Computed values

Crystal; System; Method; Remark; Initial-state Ga 1s core-level shift (CLS) from the mean Ga binding energy in the defect-free film [eV]; Ga 1s binding energy shift without final-state effects, relative to the same atom in the absence of the defect [eV]
amorphous InGaZnO4; "Ga atom (bonded to 5 O; 3.43 Å from the defect) at an O vacancy holding two H (charge 0; as two H on metals; the missing O was bonded to 2 In, 1 Ga and 1 Zn; nearest metals Ga at 2.1 Å, In at 2.2 Å, Zn at 2.3 Å, In at 2.5 Å and Zn at 3.2 Å)"; r2SCAN meta-GGA; "not checked against measurements; a learned potential made the glass; with the core hole its sign may differ"; 0.60; 0.00
amorphous Ga2O3; "Ga atom (with a share of the trapped electrons; neighbours O at 1.88, 1.91 and 1.95 Å; nearest metal Ga at 2.51 Å; 3.58 Å from the defect) at interstitial H (charge -1; as a hydroxyl; nearest metals Ga at 2.4 Å, Ga at 2.6 Å, Ga at 2.7 Å, Ga at 2.8 Å and Ga at 2.9 Å)"; r2SCAN meta-GGA; "not checked against measurements; a learned potential made the glass; metals trap two of the electrons, and in HSE06 such forms are almost never as stable as charge +1; includes a lasting rearrangement of the glass; without the cell's charged background, about 0.2 eV higher per unit of positive charge; with the core hole its sign may differ"; 0.20; 0.34